Computed values

* W$_{3}$MoS$_{5}$Te$_{3}$ (Pm), V$_{S}^{×}$ (site 2 of 5), 24 atoms/cell: rVV10 (remark: doubtful) net spin moment of the cell 0.264 μB, largest spin moment on one atom 0.113 μB
* Cs2RuCl2Br4 (I4/mmm), neutral Cl vacancy, 36-atom cell: MS1 net spin moment of the cell 6.997 μB, largest spin moment on one atom 1.477 μB
* WTi2SiC4 (P3m1), Cr substituting for W, 1 in 4: PBEsol net spin moment of the cell 2.012 μB, largest spin moment on one atom 1.407 μB
* In$_{3}$Ga$_{2}$N$_{5}$ (R3m), N$_{i}^{×}$, 30 atoms/cell: r2SCAN+rVV10 (remark: doubtful: the moment doesn't fit the electron count, so bands are partly filled on this k-mesh) net spin moment of the cell 1.125 μB, largest spin moment on one atom 0.337 μB
* Mg$_{2}$VI$_{6}$ (P$\bar{3}$1m), F$_{i}^{×}$, 27 atoms/cell: r2SCAN net spin moment of the cell 8 μB, largest spin moment on one atom 2.545 μB
* rocksaline MgMoN$_{2}$, Y$_{Mg}$, sublattice concentration 1/8: r2SCAN (remark: doubtful: the moment doesn't fit the electron count, so bands are partly filled on this k-mesh) net spin moment of the cell 0.860 μB, largest spin moment on one atom 0.084 μB
* half-Heusler TiPtGe, Cr$_{Ti}$, sublattice concentration 1/8: rev-vdW-DF2 net spin moment of the cell 2 μB, largest spin moment on one atom 2.478 μB
* WO3 (P63/mcm), N substituting for O (next to 1 W), 1 in 18: r2SCAN+rVV10 net spin moment of the cell 1 μB, largest spin moment on one atom 0.600 μB
* Fe13Co3 (P4/mmm), neutral Fe vacancy (site 1 of 4), 32-atom cell: PBEsol (remark: doubtful) net spin moment of the cell 69.48 μB
* ceria (CeO$_{2}$) (Fm$\bar{3}$m), C$_{O}$, 2.5% C-doped: r2SCAN net spin moment of the cell 2 μB, largest spin moment on one atom 1.159 μB
* SrNi$_{4}$Cu$_{8}$ (I4/mmm), Co$_{Cu}$ (9-fold site), 6.25% Co-doped: r2SCAN (remark: doubtful) net spin moment of the cell 2.64 μB
* Mo$_{2}$VSe$_{2}$Te$_{4}$ (P3m1), Bi$_{Se}$ (site 1 of 2), sublattice concentration 1/8: TM (remark: doubtful) net spin moment of the cell 3 μB
* copper zinc silicon sulfide (Pmn2$_{1}$), Ni$_{Zn}$, sublattice concentration 1/4: r2SCAN+rVV10 net spin moment of the cell 2 μB, largest spin moment on one atom 1.276 μB
* ScAgCr$_{2}$O$_{8}$ (I$\bar{4}$m2), vanadium substituting for Cr (site 2 of 2), sublattice concentration 1/6: PBEsol+U net spin moment of the cell 0.997 μB, largest spin moment on one atom 0.243 μB
* α-cesium antimony chloride (P$\bar{3}$m1), Hg$_{Sb}$, sublattice concentration 1/4: DD-r2SCANH (remark: doubtful: the k-mesh, or the interpolation on it, may be too coarse) net spin moment of the cell 1 μB, largest spin moment on one atom 0.181 μB
* Na$_{2}$Mn$_{3}$Cl$_{8}$ (R$\bar{3}$m), O$_{Cl}$ (3-fold site), sublattice concentration 1/16: PBEsol+U net spin moment of the cell 29 μB, largest spin moment on one atom 4.725 μB
* Ga$_{2}$S$_{2}$Te (I4$_{1}$md), Bi$_{Te}$, sublattice concentration 1/8: r2SCAN net spin moment of the cell 1 μB, largest spin moment on one atom 0.364 μB
* α-PbO2-type germanium dioxide, Mg$_{Ge}$, sublattice concentration 1/8: r2SCAN+D3(BJ) net spin moment of the cell 2 μB, largest spin moment on one atom 0.397 μB
* cubic Hf3N4 (I-43d), Ir substituting for Hf, 1 in 12: r2SCAN+rVV10 net spin moment of the cell 1 μB, largest spin moment on one atom 0.408 μB
* H$_{2}$CuSeO$_{5}$ (P$\bar{1}$), S$_{O}$ (site 5 of 5), sublattice concentration 1/20: r2SCAN net spin moment of the cell 4 μB, largest spin moment on one atom 0.744 μB
* TlAlI$_{4}$ (P2$_{1}$/c), Te$_{I}$ (site 1 of 4), sublattice concentration 1/16: r2SCAN net spin moment of the cell 1 μB, largest spin moment on one atom 0.416 μB
* delafossite ScCuO$_{2}$ (R$\bar{3}$m), Pt$_{Sc}$, sublattice concentration 1/7: TM net spin moment of the cell 0.999 μB, largest spin moment on one atom 0.579 μB
* AgH$_{4}$WNS$_{4}$ (I$\bar{4}$), Se$_{N}$, sublattice concentration 1/4: r2SCAN+D3(BJ) net spin moment of the cell 1 μB, largest spin moment on one atom 0.523 μB
* CsMgTlCl6 (P312), S substituting for Cl, 1 in 18: N12 net spin moment of the cell 1 μB, largest spin moment on one atom 0.569 μB
* zinc molybdate (P2/c), Ti$_{Zn}$, sublattice concentration 1/4: PBEsol net spin moment of the cell 2 μB, largest spin moment on one atom 0.313 μB
* MgGa$_{2}$SnN$_{4}$ (Pm), Mg$_{Sn}^{×}$, 32 atoms/cell: DD-RSH-CAM net spin moment of the cell 2 μB, largest spin moment on one atom 0.826 μB
* HfSnO4 (I-4m2), In substituting for Hf, 1 in 5: LDA net spin moment of the cell 1 μB, largest spin moment on one atom 0.100 μB
* V2AlC MAX phase (P63/mmc), Cr substituting for Al, 12.5% Cr: PBEsol (remark: doubtful) net spin moment of the cell 0.957 μB, largest spin moment on one atom 1.666 μB
* Ga$_{7}$As$_{6}$Sb (Cm), V$_{Ga}^{×}$ (site 2 of 7), 42 atoms/cell: SCAN0 net spin moment of the cell 1 μB, largest spin moment on one atom 0.103 μB
* epsilon-InSe (P-6m2), Zn substituting for In (site 2 of 2), 1 in 16: rVV10 (remark: doubtful: the moment doesn't fit the electron count, so bands are partly filled on this k-mesh) net spin moment of the cell 0.547 μB, largest spin moment on one atom 0.036 μB
* CsMgAgSe$_{2}$ (C2/m), V$_{Ag}^{×}$, 30 atoms/cell: r2SCAN net spin moment of the cell 0.999 μB, largest spin moment on one atom 0.270 μB
* Cs2BaI4 (C2/m), neutral Cs vacancy, 28-atom cell: HSE06 (remark: doubtful) net spin moment of the cell 1 μB